formula	space group	system	functional	remark	result	measured
BiCaBS₄	C2/m, no. 12	-	rVV10	-	computed smallest direct gap 1.593 eV	-
TeAsCl	P63mc	-	HSE06+D3(BJ)	-	computed smallest direct gap 1.648 eV; hole mass (harmonic mean over directions) 0.705 m_e	-
GeSSe	Pmm2, no. 25	atomically thin sheet, 2-layer slab	LDA	doubtful: the gap is so narrow that the bands may be crossed or inverted	computed smallest direct gap 0.044 eV	-
Zn₂CdS₃	Imm2, no. 44	(100) slab, 5.8-Å-thick slab	r²SCAN	-	computed smallest direct gap 2.590 eV	-
PtS₂	Pbca, no. 61	-	LDA	-	computed smallest direct gap 1.202 eV	-
ZrIn₂Cl₆	C2/m, no. 12	-	HSE06	-	computed smallest direct gap 3.699 eV	-
BiCuS₂	R3̄m, no. 166	(112̄0) slab, 10.4-Å-thick slab	HSE06	-	computed smallest direct gap 1.352 eV	bulk BiCuS2 (Pnma): band gap = 1.65 eV (approximate value)
SnPO₃F	P2₁/c, no. 14	atomically thin sheet, layer count 1	HSE06	-	computed smallest direct gap 5.004 eV	-
Nb₂MgS₄	Pnnm, no. 58	(100) slab, 5.7-Å-thick slab	HISS	-	computed smallest direct gap 0.796 eV	-
ordered Cd₀.₇₅Hg₀.₂₅Te	P3m1, no. 156	-	HISS	-	computed smallest direct gap 1.247 eV	Cd0.75Hg0.25Te (alloy, F-43m): optical gap = 1.15 eV (film, electrodeposited as x = 0.72, annealed at 300 C with Hg loss, optical absorption)
ordered GaP₀.₅As₀.₅	R3̄m, no. 166	-	PBEsol	-	computed smallest direct gap 0.837 eV	GaP0.5As0.5 (alloy, F-43m): smallest direct gap = 2.04 eV (polycrystal, 1e+17 carriers per cm³, 300 K, electroreflectance)
Tl₂Na₃Br₅	C2/m, no. 12	(100) slab, 12.6-Å-thick slab	HSE06	-	computed smallest direct gap 4.340 eV	-
ordered HfS₁.₅Se₀.₅	Pm, no. 6	-	r2SCAN+D3(BJ)	-	computed smallest direct gap 1.317 eV	-
Cu₂ThBa₂Se₅	C2/m, no. 12	(010) slab, 8.4-Å-thick slab	MS-B86bl	-	computed smallest direct gap 1.353 eV	-
MgHg2Te3	Imm2	(010) surface, 13.8 Å film	HSE06	-	computed smallest direct gap 1.548 eV	-
PbMgSe₂	C2/m, no. 12	(100) slab, 4.0-Å-thick slab	HSE12	-	computed smallest direct gap 3.326 eV	-